First-principles data

Task: estimate the hybrid DFT (HSE06) result for the (010) facet of Na2Cu2ZrS4 (space group C2/m) (5.5 Å film).
Answer: surface energy 0.64 J/m²